First-principles data

r²SCAN+U gives CaPbCu2F8 [P4/mcc] an energy of formation of -2.65 eV/atom.
r²SCAN+rVV10 predicts that Cu2RuTe3 [Pm] has an energy of formation of -0.17 eV/atom.
r2SCAN predicts that ZrNiCu2 [P21/c] has an energy of formation of -0.27 eV/atom.
r²SCAN+rVV10 predicts that SrY3HfN5 [P21/m] has an energy of formation of -1.88 eV/atom.
r2SCAN predicts that CuWO3 [P2/c] has an energy of formation of -1.79 eV/atom.
r²SCAN+U predicts that MnFeF5 [Immm] has an energy of formation of -2.74 eV/atom.
r2SCAN predicts that ReCoCu2AuGe [P1] has an energy of formation of 0.02 eV/atom.
HSE06 predicts that Be4Ni3Al5O16 [P1] has an energy of formation of -2.51 eV/atom.
r2SCAN predicts that ScRe2C2 [P-3m1] has an energy of formation of -0.36 eV/atom.
r²SCAN+rVV10 gives Co5SiP2 [P1] an energy of formation of -0.42 eV/atom.
r²SCAN+U predicts that Ti2WO6 [Cmmm] has an energy of formation of -2.84 eV/atom.
r2SCAN gives InMoO3 [P4/nmm] an energy of formation of -1.64 eV/atom.
r2SCAN gives RbInGeCl6 [F-43m] an energy of formation of -1.31 eV/atom.
r²SCAN+rVV10 gives IrSF [C2/m] an energy of formation of -1.04 eV/atom.
r2SCAN gives InAl3O6 [R-3] an energy of formation of -2.88 eV/atom.
r2SCAN predicts that GeReS3 [P21/c] has an energy of formation of -0.44 eV/atom.
r2SCAN predicts that NbCrCo2 [Cmcm] has an energy of formation of -0.02 eV/atom.
r2SCAN gives ScTi2Mn [F-43m] (no spin) an energy of formation of 0.34 eV/atom.
r2SCAN predicts that SrAgNbO4 [Cmc21] has an energy of formation of -2.46 eV/atom.
r2SCAN predicts that W4MnSi2 [C2/m] has an energy of formation of 0.02 eV/atom.
r2SCAN predicts that Ru3Au5 [Pmmn] has an energy of formation of 0.03 eV/atom.
r²SCAN+rVV10 predicts that AgInZrTe4 [Pnma] has an energy of formation of -0.60 eV/atom.
r2SCAN gives LiBe4N3 [P21] an energy of formation of -1.13 eV/atom.
r2SCAN predicts that CoAlO3 [P63/mmc] has an energy of formation of -2.22 eV/atom.